Task: estimate the DD-PBE0 on HSE06 geometries result for the Ga-vacancy pair (Ga_{Hf}–V_{O}) in ordered Hf0.5Zr0.5O2 (Pc) (polar orthorhombic phase, Hf and Zr in alternate (001) planes, charge +2, spin 1/2, on the O site with 2 Hf and 1 Zr at a mean 2.11 Å, about C1 symmetry, nucleus: O with 1 Ga at 2.01 Å, 1 Zr at 2.32 Å and 1 Hf at 2.41 Å, with the most spin).
Answer: isotropic hyperfine interaction with the oxygen-17 nucleus -49.1 MHz, ¹⁷O dipolar hyperfine coupling T (A∥ = a_iso + 2T) -126 MHz, electric quadrupole interaction constant eQV_zz/h of O-17 -13.2 MHz and integrated spin magnetization in the atom's Voronoi volume 0.843 electrons

Q: What does DD-PBE0 on HSE06 geometries give for Tc on Al's site in alpha-Al2O3 (R-3c) (charge +3, spin 1/2, about C1 symmetry, nucleus: O with 3 Al at 1.91 to 2.12 Å and 1 Tc at 1.95 Å, 1.95 Å from the atom with the most spin)?
A: The isotropic hyperfine interaction with the oxygen-17 nucleus is 0.97 MHz, the ¹⁷O dipolar hyperfine coupling T (A∥ = a_iso + 2T) is -5.17 MHz, the electric quadrupole interaction constant eQV_zz/h of O-17 is -3.04 MHz and the integrated spin magnetization in the atom's Voronoi volume is 0.023 electrons.

Q: What does PBEsol on HSE06 geometries give for the Ca-N pair (Ca_{Hf}–N_{O}) in monoclinic HfO2 (P2_1/c) (charge +2, spin 1/2, on the O site with 3 Hf at a mean 2.08 Å, about C1 symmetry, nucleus: O with 3 Hf at 2.13 to 2.20 Å and 1 Ca at 2.32 Å, 2.68 Å from the atom with the most spin)?
A: The isotropic hyperfine interaction with the oxygen-17 nucleus is -2.16 MHz, the ¹⁷O dipolar hyperfine coupling T (A∥ = a_iso + 2T) is -3.69 MHz, the electric quadrupole interaction constant eQV_zz/h of O-17 is 1.07 MHz and the integrated spin magnetization in the atom's Voronoi volume is 0.023 electrons.

Task: estimate the PBEsol on HSE06 geometries result for the Ca-Si pair (Ca_{Zr}–Si_{Zr}) in monoclinic ZrO2 (P2_1/c) (charge -1, spin 1/2, about C1 symmetry, nucleus: O with 1 Si at 1.69 Å, 1 Zr at 2.16 Å and 1 Ca at 2.61 Å, 2.13 Å from the atom with the most spin) (remark: this charge is never the stable one).
Answer: isotropic hyperfine interaction with the oxygen-17 nucleus -54.0 MHz, ¹⁷O dipolar hyperfine coupling T (A∥ = a_iso + 2T) -52.3 MHz, electric quadrupole interaction constant eQV_zz/h of O-17 5.65 MHz and integrated spin magnetization in the atom's Voronoi volume 0.329 electrons